First-principles data

Calculations on ordered RbTe0.5Se0.5S2 (space group P1, no. 1) (+2.4% uniaxial strain along [001], other dimensions held) with DFT-PBEsol yield a me* of 0.81 mₑ.

With TASK, we obtain for Ca3GeSe4 (space group P4/mmm, no. 123) a me* of 0.18 mₑ.